Calculated properties

[DFT (PBE)] 4H-ZnS (P63mc), Sb substituting for Zn (site 1 of 2), 1 in 16: net spin moment of the cell = 0.941 μB, largest spin moment on one atom = 0.235 μB
[WC] SrCdF4 (R-3m), Ag substituting for Sr, 1 in 4 (remark: doubtful): net spin moment of the cell = 1 μB, largest spin moment on one atom = 0.547 μB
[PBEsol+U] HfZrTi2O8 (Cmm2), V substituting for Ti (site 1 of 2), 25% V: net spin moment of the cell = 0.999 μB, largest spin moment on one atom = 1.002 μB
[r2SCAN meta-GGA] K6MnO4 (P6_3mc), V_{O}[0] (8-fold site), 44-atom host supercell: net spin moment of the cell = 20 μB, largest spin moment on one atom = 3.804 μB
[PBE+D3(BJ)] ordered WS1.75Te0.25 (P3m1), Cl_{S} (site 2 of 7), site fraction 1/21 (remark: doubtful): net spin moment of the cell = 0.365 μB, largest spin moment on one atom = 0.060 μB
[DFT (PBEsol)] Al5P2As3 (Imm2), neutral As vacancy (site 2 of 2), 30-atom cell (remark: doubtful: the moment doesn't fit the electron count, so bands are partly filled on this k-mesh): net spin moment of the cell = 0.887 μB, largest spin moment on one atom = 0.038 μB
[DFT (PBE)] WMoO6 (P4mm), neutral Mo interstitial, under -1.5% of biaxial strain in the (001) plane, 32-atom cell (remark: doubtful: the moment doesn't fit the electron count, so bands are partly filled on this k-mesh): net spin moment of the cell = 3.561 μB, largest spin moment on one atom = 2.708 μB
[PBE+D3] Ba2CuO2Cl (R-3m), V_{Cu}[0], 24-atom host supercell: net spin moment of the cell = 1.001 μB, largest spin moment on one atom = 0.150 μB
[PBE+rVV10L+U] ordered AlSe0.75S0.25 (P3m1), Zn_{Al} (site 2 of 4), site fraction 1/16 (remark: doubtful: the moment doesn't fit the electron count, so bands are partly filled on this k-mesh): net spin moment of the cell = 0.548 μB, largest spin moment on one atom = 0.027 μB
[r2SCAN meta-GGA] Ba2YInTe5 (P2_1), V_{Ba}[0] (site 2 of 2), 36-atom host supercell (remark: doubtful: the moment doesn't fit the electron count, so bands are partly filled on this k-mesh): net spin moment of the cell = 1.306 μB, largest spin moment on one atom = 0.314 μB
[r2SCAN meta-GGA] ordered BaZr0.5Ti0.5O3 (Fm-3m), vanadium substituting for zirconium, site fraction 1/4: net spin moment of the cell = 1 μB, largest spin moment on one atom = 0.690 μB
[DFT (PBE)] cubic WO3, V_{O}[0], 32-atom host supercell (remark: doubtful: the moment doesn't fit the electron count, so bands are partly filled on this k-mesh): net spin moment of the cell = 0.666 μB, largest spin moment on one atom = 0.133 μB
[DFT-LDA] ordered Sn0.25Si0.75O2 (Immm), V_{Si}[0] (site 1 of 2), 36-atom host supercell (remark: doubtful: the moment doesn't fit the electron count, so bands are partly filled on this k-mesh): net spin moment of the cell = 3.789 μB, largest spin moment on one atom = 0.351 μB
[r2SCAN+D3(BJ)] ZnGeCSe (I212121), Li substituting for Zn, 25% Li: net spin moment of the cell = 0.991 μB, largest spin moment on one atom = 0.223 μB
[DFT (PBEsol)] Pb2FeTaO6 (Fm-3m), Fe_{Ta}[0], 40-atom host supercell (remark: not the ground state; doubtful: the moment doesn't fit the electron count, so bands are partly filled on this k-mesh): net spin moment of the cell = 22.29 μB, largest spin moment on one atom = 3.618 μB
[r2SCAN meta-GGA] ordered Si2.5Ge0.5N4 (Pm), V_{Si}[0] (site 5 of 5), 28-atom host supercell: net spin moment of the cell = 4 μB, largest spin moment on one atom = 0.730 μB
[DFT (PBE)] TaNbO5 (Pm), N_{O} (site 3 of 5), 10% N substitution: net spin moment of the cell = 0.941 μB, largest spin moment on one atom = 0.671 μB
[r2SCAN meta-GGA] Li2CdMn3O8 (R-3m), Pd_{Li}, site fraction 1/4 (remark: doubtful): net spin moment of the cell = 17 μB, largest spin moment on one atom = 2.623 μB
[r2SCAN meta-GGA] thorite (ThSiO4), V_{Th}[0], 36-atom host supercell: net spin moment of the cell = 4 μB, largest spin moment on one atom = 0.397 μB
[HSE06 hybrid DFT] MoSTe, Br substituting for Te in a sheet, 1 in 12 (remark: doubtful): net spin moment of the cell = 1 μB
[HSE06 hybrid DFT] Hf2ZrS5Se (P3m1), Cl_{S} (site 4 of 5), site fraction 1/20 (remark: doubtful): net spin moment of the cell = 0.500 μB, largest spin moment on one atom = 0.065 μB
[r2SCAN+rVV10] O3-type NaCrS2 (R-3m), I_{S}, site fraction 1/14: net spin moment of the cell = 22 μB, largest spin moment on one atom = 2.996 μB
[DFT (PBEsol)] ordered Ga0.5Al0.5Sb (R3m), V_{Sb}[0] (next to 3 Al and 1 Ga), 28-atom host supercell (remark: doubtful): net spin moment of the cell = 0.494 μB, largest spin moment on one atom = 0.080 μB
[r2SCAN meta-GGA] Ba2CaMoO6 (I4/m), neutral Mo vacancy, 40-atom cell: net spin moment of the cell = 6 μB, largest spin moment on one atom = 0.827 μB
[DFT (PBE)] NaSnP (Cmc2_1), S_{P}, +1% biaxial strain in the (10-10) plane (indexed on the ordered cell), 1 in 8 (remark: doubtful): net spin moment of the cell = 0.288 μB, largest spin moment on one atom = 0.038 μB
[DFT (PBE)] ordered Sn0.5Ge0.5Se2 (I-4), Ga_{Sn}, biaxial ε_∥ = +1.5% on (001), doping level 1/5: net spin moment of the cell = 0.919 μB, largest spin moment on one atom = 0.052 μB
[DFT (PBEsol)] pyrochlore La2Ti2O7 (Fd-3m), V substituting for Ti, 1 in 8: net spin moment of the cell = 1 μB, largest spin moment on one atom = 0.761 μB
[WC] ordered Mg0.5Cd0.25Zn0.25O (P3m1), V_{Zn}[0], 32-atom host supercell: net spin moment of the cell = 1.998 μB, largest spin moment on one atom = 0.438 μB
[DFT (PBE)] ordered SnGe0.5Si1.5N4 (Pm), V_{Si}[0] (site 2 of 3), 28-atom host supercell: net spin moment of the cell = 4 μB, largest spin moment on one atom = 0.589 μB
[DFT (PBE)] La3AgSiS7 (P6_3), P_{S} (site 1 of 3), 3.57% P substitution: net spin moment of the cell = 1.002 μB, largest spin moment on one atom = 0.244 μB
[r2SCAN meta-GGA] YF3 (Pnma), Ti_{Y}, 25% Ti substitution: net spin moment of the cell = 1 μB, largest spin moment on one atom = 0.913 μB
[PBEsol+D3(BJ)] BAl3P2As2 (P3m1), neutral Al-on-As antisite (next to 1 Al and 3 B), 32-atom cell (remark: doubtful: the moment doesn't fit the electron count, so bands are partly filled on this k-mesh): net spin moment of the cell = 1.556 μB, largest spin moment on one atom = 0.114 μB